According to r2SCAN, MgMn2Au9 (space group #123) has a net spin moment of 0.00 μB per atom.
At the r2SCAN level, BaLa2VN4 (space group #63) shows a net spin moment of 0.05 μB per atom.
At the r2SCAN+U level, ZnCrAsO6 (space group P42nm) shows a net spin moment of 0.11 μB per atom.
At the r2SCAN+U+rVV10 level, KCuInCl6 (space group #5) shows a net spin moment of 0.11 μB per atom.